DFT results

hydroxylated (101) face of α-cristobalite SiO₂ with 4.9 OH nm⁻² present as single silanols, band of the antisymmetric deformation of CH3 bonded to Si (6 modes per cell) at the reacting site before the step O-SiMe3* + WF6 → O-WF5* + SiMe3F (earlier: SiMe3(NMe2) binds at O-H and loses NMe2 as HNMe2), slab model with a cell area of 1.6 nm²; DFT (PBEsol) (remark: not checked against measurements; rough, from few k-points); per-cell infrared absorption intensity summed over x and y in the surface plane: 6.3 km/mol